* out-diffusion of B at the ε-TaN(10-11) surface terminated by N, 1.2 B atoms/nm², from its most stable site up to 2.15 Å deep to that on the surface: rev-vdW-DF2 (remark: not checked against measurements; metastable, as a structure with a displaced host atom lies over 1 eV lower; a lower route may have been missed; the saddle leads to a state with a displaced host atom; not the effective barrier, as the route passes a lower minimum that would trap the atom) transition-state energy relative to the initial state, excluding zero-point energy 0.71 eV
* GaN, B_Ga–Li_Ga, net spin 1 μB at charge -1 and 0 μB at charge -2: DD-r²SCAN (remark: such values missed their lab check) vertical emission energy for radiative electron capture at charge state -1 1.12 eV, vertical photoionisation energy for electron release from charge state -2 2.79 eV, Eem^vert (h⁺ capture, initial q = -2) 0.90 eV, vertical valence-band-to-defect transition energy, initial charge -1 2.57 eV
* a-In–Ga–Zn–O with cation ratio In:Ga:Zn = 1:3:2, Ga atom (bonded to 4 O at 1.83 to 1.86 Å), defect-free, quenched sample 8: r²SCAN with semicore states (remark: such values missed their lab check; a learned potential made the glass) ⁷¹Ga quadrupole coupling C_Q (eQV_zz/h) 11.8 MHz
* a single Co adatom on Mo(110) with Ag in a quarter of its top layer: DFT (PBEsol) (remark: the same calculation in r2SCAN+rVV10 missed its lab check on metal adatoms; functionals disagree on its spin; the added element's arrangement is assumed) E_ads (vs. isolated atom, negative = bound) -5.223 eV
* the reactant complex of the gas-phase reaction Hf(MeCp)2(CH3)2 + SiF(OH)(OSiH3)2 → Hf(OSiF(OSiH3)2)(MeCp)2(CH3) + CH4, singlet; second reactant: a molecular model of a silanol beside a fluoride; surface modeled: silica: r²SCAN-D4//ωB97X-D3(BJ) (remark: not checked against measurements) ΔH(298 K) relative to separated reactants -27.1 kJ mol⁻¹
* H transfer from adsorbed NH3 to the surface, leaving adsorbed NH2, on Ir(211) already bearing 1.6 MeCp ligands per square nanometer, 1.82 nm² cell: optB88-vdW//rev-vdW-DF2 (remark: the same calculation in rev-vdW-DF2 missed its lab check on clean surfaces' barriers; the clean surface's cell may differ in width) ETS(covered) − ETS(clean), both relative to the gas phase 0.27 eV
* interstitial metal atom, Fe, in a-SiN:H with hydrogen concentration of 20 at.%, mean over cells' lowest sites: PBEsol on r²SCAN geometries (remark: not checked against measurements; the glass is a bond-switching model; the guest binds to a flaw of the glass in some cells; an electronic state is unsure; inside a band) charge-state transition level (3+/2+) referenced to the VBM -0.53 eV
* borophosphosilicate glass with three B and two P to 14 Si (modelled as Si28B6P4O75), reaction B-O + H2S → B-SH + H-O of one molecule with one B-O bond, at one 1.38 Å bond picked as typical, with the attacked B bonded to 3 O, and the leaving O to 1 B and 1 P at an angle of 142° to the bond, in the product: r²SCAN+rVV10 (remark: the glass is a bond-switching model) B–O distance for the scissile bond (attacked to departing atom) 2.60 Å, B···S separation of the attacked centre and the guest molecule's S 1.82 Å, d(S_molecule–H_transferred) 3.44 Å, distance between the leaving-group oxygen and the transferring hydrogen 0.98 Å